r2SCAN predicts that rhombohedral TaMnNi2O6 (space group R3, #146) has a spin polarization near EF of 100 % and a maximum site-projected spin moment of 3.532 Bohr magnetons.
PBEsol gives Gd2Pd6In (space group P-3m1) (+0.75% uniaxial strain along [0001]) a spin polarization near EF of -3.49 %, a maximum site-projected spin moment of 6.973 Bohr magnetons, a strain-induced change in total energy of 0.283 meV/atom and a uniaxial stress σ (positive in tension) of 0.602 GPa.